First-principles data

Ti$_3$C$_2$Si (P6$_3$/mmc), substitutional Al on the Ti site (6-fold site), 1 in 24
functional: HSE12s
density of states within about 0.4 eV of the Fermi level: 0.248 states/eV per atom

Sc$_3$P$_2$Bi (P6$_3$/mmc)
functional: HSE06
density of states within about 0.4 eV of the Fermi level: 0.287 states/eV per atom

Fe$_2$RuB$_3$ (R32)
functional: PET-OMat-S (machine-learned potential)
transverse speed of sound in a polycrystal: 4.526 km/s
elastic Debye temperature: 725.2 K

Au2CuIn2Sn (P-4m2), Cd substituting for In (4-fold site), 1 in 8
functional: SevenNet-0 (machine-learned potential)
substitution energy: 0.21 eV

Y$_5$PdCu$_4$ (P4/mmm), neutral vacancy on the Pd sublattice, 40-atom cell, from the pure elements
functional: r2SCAN
defect formation energy: 2.24 eV

KBiO$_2$ (C2/c), (100) facet, 9.6 Å film
functional: PBEsol
electron affinity: 3.28 eV

KClF$_6$ (R$\bar{3}$), substitutional Se on the Cl site, 1 in 4
functional: LDA
remark: doubtful: it includes the strain energy of another functional's geometry
substitution energy: -3.94 eV

Ba$_2$Ag$_2$S$_2$Se (C2/m), (001) facet, 17.8 Å film
functional: HSE06
calculated smallest direct gap: 2.074 eV

Y$_2$ZnIn (Fm$\bar{3}$m), (110) facet, 7.7 Å film
functional: HSE06
work function: 3.74 eV

SnGe$_2$Si$_3$N$_8$ (Imm2), neutral vacancy on the N sublattice (next to 2 Ge and 2 Si), 28-atom cell, from the pure elements
functional: HSE06
remark: doubtful: it includes the strain energy of another functional's geometry
defect formation energy: 4.26 eV

WCr$_4$Ga (F$\bar{4}$3m), substitutional Mo on the Cr site, 1 in 16
functional: PBEsol
density of states within about 0.4 eV of the Fermi level: 0.728 states/eV per atom

Cs$_2$Rb$_2$OAt$_2$ (I4/mmm), (100) facet, 11.3 Å film
functional: r2SCAN
electron affinity: 1.55 eV

V$_2$CrCo (P4/mmm)
functional: r2SCAN
remark: doubtful
lattice constant a: 2.908 Å
lattice constant c: 5.722 Å
density: 7.304 g/cm³
mean distance to the nearest neighbour: 2.500 Å
shortest distance between two atoms: 2.495 Å

InGa$_4$P$_2$As$_3$ (I$\bar{4}$m2), (100) facet, 8.0 Å film
functional: HSE06
calculated band gap: 1.68 eV

La$_5$Ga$_2$ (C2/c)
functional: r2SCAN
density of states within about 0.4 eV of the Fermi level: 1.081 states/eV per atom

ZnO (I4cm)
functional: r²SCAN-L
remark: doubtful: it includes the strain energy of another functional's geometry
energy of formation: -1.49 eV/atom
observed: ZnO (P63mc): formation enthalpy -348.28 kJ/mol (298.15 K)